all-amorphous HfO2-on-In3GaZn2O8 stack, O atom (bonded to 1 H at 0.98 Å, 1 Ga at 2.11 Å, 1 In at 2.24 Å and 1 Hf at 2.33 Å; bonded to the added H; 1.9 Å into the amorphous In3GaZn2O8 from the interface) at N on O's site with added H (charge +5; spin moment 1 μB; 1.8 Å into the amorphous In3GaZn2O8 from the interface) in a stack / PBEsol ΔSCF on HSE06 geometries (remark: atoms' shifts narrowly missed their lab check; one small model of the interface; the mean of any spin-split line; includes a wider rearrangement of the stack; atoms move off their sites) / core-level O 1s binding-energy shift (relative to the same atom without the defect) 2.23 eV
amorphous Al2O3 film on bixbyite-phase In2O3(001), O atom (bonded to 2 Al at 1.84 to 1.96 Å and 1 In at 2.21 Å; 2.0 Å from the defect's centre; 0.5 Å into the amorphous Al2O3 from the interface) at an O vacancy (charge 0; 0.1 Å into the amorphous Al2O3 from the interface) in a stack / PBEsol ΔSCF on HSE06 geometries (remark: atoms' shifts narrowly missed their lab check; one small model of the interface; includes a wider rearrangement of the stack; includes this model's interface dipole) / core-level O 1s binding-energy shift (relative to the mean line inside the bixbyite In2O3 without the defect) 0.75 eV / initial-state part of the O 1s shift (relative to the mean line inside the bixbyite In2O3 without the defect) 0.34 eV / final-state (screening) part of the O 1s shift (relative to the mean line inside the bixbyite In2O3 without the defect) 0.41 eV
amorphous In-Ga-Zn oxide (In:Ga:Zn = 5:1:3), O atom (neighbours Zn at 1.97 Å (which has 4 O), Zn at 2.10 Å (5 O), In at 2.10 Å (6 O), In at 2.15 Å (5 O)), defect-free, quenched sample 6 / LAK ΔSCF on r²SCAN geometries (remark: not checked against measurements; a learned potential made the glass) / core-level O 1s binding-energy shift (relative to its element's mean in the defect-free film) -0.07 eV
monoclinic hafnium(IV) oxide in P2_1/c, sulfur dopant on an oxygen site complexed with a barium dopant on a hafnium site (SO–BaHf), charge +2, on the O site with 3 Hf at 2.04 to 2.14 Å, atom: O with 1 S at 1.65 Å, 2 Hf at 2.13 to 2.31 Å and 1 Ba at 2.57 Å, 1.6 Å from the defect / PBEsol ΔSCF on r²SCAN geometries (remark: such values missed their lab check) / core-level O 1s binding-energy shift (relative to the same site in the perfect crystal) 2.12 eV / core-level O 1s binding-energy shift (relative to the mean over O's sites in the perfect crystal) 1.88 eV
pristine Co(0001), O atom (bonded to 3 Co of the surface) of the adsorbed product of the step OMe* → O* + CH3* (earlier: OMe is adsorbed alone), surface concentration Γ = 1.19 nm⁻² / RPBE ΔSCF on r²SCAN+rVV10 geometries (remark: not checked against measurements; the product may have lower forms) / core-level O 1s binding-energy shift (relative to O bonded to H and C in gaseous MeOH, after adding the adsorbate-free surface's work function) -4.89 eV
clean (-111) face of ZrO2 in the monoclinic phase, O atom (in C9H21O3Ti; bonded to C and Ti) of reacted Ti(OiPr)4 (split into C9H21O3Ti (on O and Zr) and C3H7O (on Zr)), surface concentration Γ = 0.56 nm⁻² / PBEsol ΔSCF on r²SCAN+rVV10 geometries (remark: not checked against measurements; other products may be lower) / core-level O 1s binding-energy shift (relative to O bonded to C and Ti in gaseous Ti(OiPr)4) 0.20 eV
clean TiN(100) slab, O atom (bonded to C and Si, and to Ti of the surface; O-C 1.42 Å, O-Si 1.78 Å, O-surface Ti 2.10 Å; one of 2 alike) of intact adsorbed Si(OEt)4, surface concentration Γ = 0.86 nm⁻² / r²SCAN ΔSCF on r²SCAN+rVV10 geometries (remark: not checked against measurements; the hole is probably overscreened in this small cell) / core-level O 1s binding-energy shift (relative to O bonded to C and Si in gaseous Si(OEt)4, after adding the adsorbate-free surface's work function) -1.96 eV / final-state (screening) part of the O 1s shift (relative to O bonded to C and Si in gaseous Si(OEt)4, after adding the adsorbate-free surface's work function) -2.30 eV
amorphous In-Zn-O with In:Zn = 1:3, O atom (of a hydroxyl; neighbours Zn at 2.04 Å (which has 4 O), Zn at 2.05 Å (4 O), In at 2.21 Å (6 O); H at 1.005 Å; 1.01 Å from the defect) at interstitial H (charge +1; as a hydroxyl; nearest metals Zn at 2.3 Å, Zn at 2.4 Å, In at 2.7 Å, Zn at 2.9 Å and Zn at 3.2 Å) / HSE06 ΔSCF on r²SCAN geometries (remark: a learned potential made the glass; includes a lasting rearrangement of the glass; without the cell's charged background, about 0.2 eV higher per unit of positive charge) / core-level O 1s binding-energy shift (relative to its element's mean in the defect-free film) 1.29 eV
all-amorphous HfO2-on-Al2O3 stack, O atom (bonded to 1 Al at 1.80 Å and 2 Hf at 2.08 to 2.24 Å; 2.4 Å from the defect's centre; 0.8 Å into the amorphous HfO2 from the interface) at interstitial H (charge -1; 0.2 Å into the amorphous HfO2 from the interface) in a stack / PBEsol ΔSCF on HSE06 geometries (remark: atoms' shifts narrowly missed their lab check; one small model of the interface; includes a wider rearrangement of the stack) / core-level O 1s binding-energy shift (relative to the mean line inside the amorphous HfO2 without the defect) 0.03 eV / initial-state part of the O 1s shift (relative to the mean line inside the amorphous HfO2 without the defect) -0.23 eV / final-state (screening) part of the O 1s shift (relative to the mean line inside the amorphous HfO2 without the defect) 0.26 eV
amorphous In-Ga-O with In:Ga = 3:1, O atom (neighbours In at 2.06 Å (which has 5 O), In at 2.14 Å (5 O), In at 2.36 Å (6 O), In at 2.42 Å (6 O); 3.62 Å from the defect) at an O vacancy (charge +2; the missing O was bonded to 4 In; nearest metals In at 2.1 Å, In at 2.2 Å, In at 2.4 Å, In at 2.6 Å and In at 3.5 Å) / HSE06 ΔSCF on r²SCAN geometries (remark: not checked against measurements; a learned potential made the glass; the structure isn't a minimum in HSE06; without the cell's charged background, about 0.2 eV higher per unit of positive charge) / core-level O 1s binding-energy shift (relative to its element's mean in the defect-free film) 0.21 eV
all-amorphous Al2O3-on-SiO2 stack, O atom (bonded to 3 Si at 1.70 to 1.81 Å; 3.6 Å from the defect's centre; 3.6 Å into the amorphous SiO2 from the interface) at an O vacancy (charge +2; 2.9 Å into the amorphous SiO2 from the interface) in a stack / HSE06 ΔSCF (remark: atoms' shifts narrowly missed their lab check; one small model of the interface; includes this model's interface dipole) / core-level O 1s binding-energy shift (relative to the mean line inside the amorphous Al2O3 without the defect) 3.98 eV
pristine Mo(110), O atom (bonded to C and Ti) of intact adsorbed Ti(OiPr)4, surface concentration Γ = 0.65 nm⁻² / PBEsol ΔSCF on r²SCAN+rVV10 geometries (remark: not checked against measurements; the hole is probably overscreened in this small cell; a charge-transfer final state, so the main line may lie higher) / core-level O 1s binding-energy shift (relative to O bonded to C and Ti in gaseous Ti(OiPr)4, after adding the adsorbate-free surface's work function) -0.03 eV
amorphous multicomponent oxide with In, Ga and Zn cations in a mole ratio of 1:2:1, O atom (neighbours Ga at 1.83 Å (which has 4 O), Ga at 1.90 Å (5 O), Zn at 2.02 Å (3 O); 3.66 Å from the defect) at an O vacancy holding one H (charge -1; as H on metal; the missing O was bonded to 1 In, 1 Ga and 1 Zn; nearest metals Ga at 1.8 Å, Zn at 2.1 Å, In at 2.6 Å, Zn at 3.0 Å and Ga at 3.2 Å) / LAK ΔSCF on r²SCAN geometries (remark: not checked against measurements; a learned potential made the glass; it may ionize in a larger cell; metals trap two of the electrons, and in HSE06 such forms are almost never as stable as charge +1; without the cell's charged background, about 0.2 eV higher per unit of positive charge) / core-level O 1s binding-energy shift (relative to its element's mean in the defect-free film) -0.99 eV
all-amorphous Al2O3-on-InGaZnO4 stack, O atom (bonded to 1 H at 0.96 Å, 1 Zn at 2.01 Å and 2 In at 2.21 to 2.46 Å; bonded to the added H; 2.0 Å into the amorphous InGaZnO4 from the interface) at an O vacancy with added H (charge +3; 1.6 Å into the amorphous InGaZnO4 from the interface) in a stack / r²SCAN ΔSCF on HSE06 geometries (remark: atoms' shifts narrowly missed their lab check; one small model of the interface; includes a wider rearrangement of the stack; an unsure alignment; atoms move off their sites; the passivant doesn't stay bonded at the defect) / core-level O 1s binding-energy shift (relative to the same atom without the defect) 3.23 eV
Si4O5N2 on (001) silicon, O atom (bonded to 2 Si at 1.59 to 1.66 Å with an angle of 149°; 2.7 Å from the defect's centre; 0.7 Å into the amorphous Si4O5N2 from the interface) at a regular Si-Si bond with added F (charge -1; 1.0 Å into the Si from the interface) in a stack / r²SCAN ΔSCF on HSE06 geometries (remark: atoms' shifts narrowly missed their lab check; one small model of the interface; atoms move off their sites; a bond of the stack has broken) / core-level O 1s binding-energy shift (relative to the same atom without the defect) -0.93 eV
amorphous form of InGaZnO4, hydroxyl's O at interstitial H (charge +1) / r²SCAN ΔSCF (remark: a learned potential made the glass; without the cell's charged background, about 0.2 eV higher per unit of positive charge; some sites aren't minima in HSE06; some sites include a lasting rearrangement of the glass) / core-level O 1s binding-energy shift (relative to its element's mean in the defect-free film, mean over the 12 sites where it's bonded to 1 In and 2 Zn) 1.41 eV
o-Hf0.5Zr0.5O2(100) on a-SiO2, O atom (bonded to 1 H at 0.96 Å, 2 Hf at 2.21 to 2.37 Å and 1 Zr at 2.29 Å; bonded to the added H; 4.5 Å into the orthorhombic Hf0.5Zr0.5O2 from the interface) at interstitial H (charge +1; 3.9 Å into the orthorhombic Hf0.5Zr0.5O2 from the interface) in a stack / HSE06 ΔSCF (remark: atoms' shifts narrowly missed their lab check; one small model of the interface; the alloy is an ordered stand-in) / core-level O 1s binding-energy shift (relative to the mean line inside the orthorhombic Hf0.5Zr0.5O2 without the defect) 2.36 eV
Al2O3/4H-SiC(0001) stack, O atom (bonded to 3 Al at 1.81 to 1.96 Å; 4.8 Å from the defect's centre; 4.0 Å into the amorphous Al2O3 from the interface at the C face (000-1) of 4H-SiC) at an O vacancy (charge 0; 1.8 Å into the amorphous Al2O3 from the interface at the C face (000-1) of 4H-SiC) in a stack / r²SCAN ΔSCF on HSE06 geometries (remark: atoms' shifts narrowly missed their lab check; one small model of the interface) / core-level O 1s binding-energy shift (relative to the same atom without the defect) 0.10 eV
amorphous Al2O3 on the (-201) surface of β-Ga2O3, O atom (bonded to 1 H at 0.97 Å and 3 Al at 1.97 to 2.02 Å; bonded to the added H; 0.9 Å into the amorphous Al2O3 from the interface) at interstitial H (charge +1; 0.5 Å into the amorphous Al2O3 from the interface) in a stack / r²SCAN ΔSCF on HSE06 geometries (remark: atoms' shifts narrowly missed their lab check; one small model of the interface; the glass has partly ordered) / core-level O 1s binding-energy shift (relative to the same atom without the defect) 2.93 eV
hydroxylated bixbyite In2O3(111), with 3.4 bridging OH per nm², O atom (in C5H7O2; bonded to C, and to In of the surface; one of 2 alike) of reacted acetylacetone (enol) (split into C5H7O2 (on In) and H (on O)), coverage 0.56 per nm² / PBEsol ΔSCF on r²SCAN+rVV10 geometries (remark: not checked against measurements; other products may be lower) / core-level O 1s binding-energy shift (relative to O bonded to C in gaseous Hacac) -1.42 eV
OH-terminated anatase TiO2(001) (4.7 terminal OH nm⁻²), O atom (bonded to H and C, and to Ti of the surface) of intact adsorbed BuOH, surface concentration Γ = 0.78 nm⁻² / HSE06 ΔSCF on r²SCAN+rVV10 geometries (remark: not checked against measurements; the real surface's full reconstruction is left out) / core-level O 1s binding-energy shift (relative to O bonded to H and C in gaseous BuOH) 0.50 eV
all-amorphous HfO2-on-In2O3 stack, O atom (bonded to 3 In at 2.08 to 2.19 Å; 3.0 Å from the defect's centre; 3.1 Å into the amorphous In2O3 from the interface) at an In vacancy with added 3 H (charge +2; 3.5 Å into the amorphous In2O3 from the interface) in a stack / PBEsol ΔSCF on HSE06 geometries (remark: atoms' shifts narrowly missed their lab check; one small model of the interface; includes a wider rearrangement of the stack) / core-level O 1s binding-energy shift (relative to the same atom without the defect) 0.16 eV / initial-state part of the O 1s shift (relative to the same atom without the defect) 0.06 eV / final-state (screening) part of the O 1s shift (relative to the same atom without the defect) 0.10 eV
amorphous multicomponent oxide with In, Ga and Zn cations in a mole ratio of 4:2:3, O atom (neighbours Ga at 1.81 Å (which has 3 O), Ga at 1.84 Å (4 O), Zn at 1.98 Å (4 O); 2.88 Å from the defect) at an O vacancy holding one H (charge -1; as H on metal; the missing O was bonded to 2 In and 1 Ga; nearest metals In at 1.8 Å, In at 1.8 Å, Ga at 2.1 Å, In at 3.1 Å and Ga at 3.2 Å) / LAK ΔSCF on r²SCAN geometries (remark: not checked against measurements; a learned potential made the glass; it may ionize in a larger cell; metals trap two of the electrons, and in HSE06 such forms are almost never as stable as charge +1; without the cell's charged background, about 0.2 eV higher per unit of positive charge) / core-level O 1s binding-energy shift (relative to its element's mean in the defect-free film) 0.37 eV
amorphous Ga-Zn-O with Ga:Zn = 1:5, hydroxyl's O at interstitial H (charge +1) / LAK ΔSCF on r²SCAN geometries (remark: a learned potential made the glass; without the cell's charged background, about 0.2 eV higher per unit of positive charge; some sites include a lasting rearrangement of the glass) / core-level O 1s binding-energy shift (relative to its element's mean in the defect-free film, mean over 28 sites) 1.61 eV / core-level O 1s binding-energy shift (relative to its element's mean in the defect-free film, lowest of 28 sites) 0.62 eV / core-level O 1s binding-energy shift (relative to its element's mean in the defect-free film, highest of 28 sites) 2.40 eV / core-level O 1s binding-energy shift (relative to its element's mean in the defect-free film, mean over the 5 sites where it's bonded to 1 Ga and 2 Zn) 2.14 eV / core-level O 1s binding-energy shift (relative to its element's mean in the defect-free film, mean over the 19 sites where it's bonded to 3 Zn) 1.54 eV
monoclinic HfO2(010) sandwiched between W(110) electrodes with 5.6 additional O atoms/nm², O atom (bonded to 3 Hf at 2.02 to 2.12 Å; 2.2 Å from the defect's centre; 3.8 Å into the monoclinic HfO2(010) from the electrode's outer plane) at an O vacancy (1.9 Å into the monoclinic HfO2(010) from the electrode's outer plane) in a stack / LAK ΔSCF on r²SCAN geometries (remark: atoms' shifts narrowly missed their lab check; one small model of the interface; the shift's zero is unsure by a few tenths of an eV) / core-level O 1s binding-energy shift (relative to the mean line 3 to 5.5 Å from the metal in the monoclinic HfO2(010) without the defect) -0.40 eV
Si(110):H with a single H on every topmost Si atom, O atom (in HO4Ru; bonded to Ru, and to Si of the surface; O-Ru 2.05 Å, O-surface Si 1.61 Å; one of 2 alike) of reacted RuO4 (split into HO3Ru (with H from the slab, on Si) and O (on Si)), surface concentration Γ = 0.80 nm⁻² / r²SCAN ΔSCF on r²SCAN+rVV10 geometries (remark: not checked against measurements; other products may be lower) / core-level O 1s binding-energy shift (relative to O bonded to Ru in gaseous RuO4) -5.31 eV / initial-state part of the O 1s shift (relative to O bonded to Ru in gaseous RuO4) -3.26 eV / final-state (screening) part of the O 1s shift (relative to O bonded to Ru in gaseous RuO4) -2.05 eV
Ti3AlC(001)–amorphous HfO2–Ti3AlC(001) junction, added O atom (bonded to 6 Ti at 2.06 to 2.15 Å; 2.0 Å into the electrode from the electrode's outer plane) at O on C's site (2.0 Å into the electrode from the electrode's outer plane) in a stack / LAK ΔSCF on r²SCAN geometries (remark: atoms' shifts narrowly missed their lab check; one small model of the interface; the stack's own moments are left out; the shift's zero is unsure by a few tenths of an eV; includes this model's interface dipole) / core-level O 1s binding-energy shift (relative to the mean line 3 to 5.5 Å from the metal in the amorphous HfO2 without the defect) 0.72 eV
m-phase HfO2(001) on an amorphous SiO2 layer, O atom (bonded to 3 Hf at 1.97 to 2.26 Å; 5.0 Å from the defect's centre; 2.0 Å into the monoclinic HfO2 from the interface) at a regular Si atom (as a self-trapping site) (charge -2; 1.4 Å into the amorphous SiO2 from the interface) in a stack / HSE06 ΔSCF (remark: atoms' shifts narrowly missed their lab check; one small model of the interface; atoms move off their sites) / core-level O 1s binding-energy shift (relative to the mean line inside the monoclinic HfO2 without the defect) -1.28 eV
SiO2(101) (α-cristobalite, single SiOH: 4.9 nm⁻²), O atom (in C10H24N3O3W; bonded to O and C) of the adsorbed product of the step O-W(NtBu)2(NMe2)* + O3 → O-W(NtBu)2(NMeCH2-OOOH)* (earlier: W(NtBu)2(NMe2)2 binds at O-H and loses NMe2 as HNMe2), surface concentration Γ = 0.61 nm⁻² / r²SCAN ΔSCF on r²SCAN+rVV10 geometries (remark: not checked against measurements; the product may have lower forms; less sure, as electrons probably drifted into a level that the hole pulls down) / core-level O 1s binding-energy shift (relative to O bonded to O in gaseous O3) -2.39 eV / final-state (screening) part of the O 1s shift (relative to O bonded to O in gaseous O3) -1.82 eV
amorphous In-Ga-Zn oxide (In:Ga:Zn = 10:1:1), O atom (neighbours In at 2.16 Å (which has 5 O), In at 2.18 Å (5 O), Zn at 2.22 Å (5 O), In at 2.29 Å (6 O); 2.15 Å from the defect) at an O vacancy (charge +2; the missing O was bonded to 2 In and 1 Zn; nearest metals Zn at 1.7 Å, In at 2.5 Å, In at 2.6 Å, In at 3.4 Å and In at 3.5 Å) / r²SCAN ΔSCF (remark: not checked against measurements; a learned potential made the glass; without the cell's charged background, about 0.2 eV higher per unit of positive charge) / core-level O 1s binding-energy shift (relative to its element's mean in the defect-free film) 0.46 eV
SiO2/GaN(1-100) interface, O atom (bonded to 1 Si at 1.65 Å and 2 Ga at 1.91 to 2.19 Å; 4.8 Å from the defect's centre; 0.8 Å into the amorphous SiO2 from the interface) at an N vacancy (charge +3; 3.4 Å into the GaN from the interface) in a stack / HSE06 ΔSCF (remark: atoms' shifts narrowly missed their lab check; one small model of the interface; not converged with the cell's size) / core-level O 1s binding-energy shift (relative to the same atom without the defect) 1.96 eV
ZrO2/SiO2 gate stack on Si(001), O atom (bonded to 2 Si at 1.64 to 1.67 Å with an angle of 141°; 3.4 Å from the defect's centre; 1.0 Å into the amorphous SiO2 from the Si/SiO2 interface at the channel's upper face) at a Si dangling bond (backed by three Si) (charge 0; spin moment 1 μB; 0.6 Å into the Si from the Si/SiO2 interface at the channel's upper face) in a stack / HSE06 ΔSCF (remark: atoms' shifts narrowly missed their lab check; one small model of the interface; the mean of any spin-split line) / core-level O 1s binding-energy shift (relative to the mean line inside the amorphous SiO2 on the channel's upper face without the defect) -0.64 eV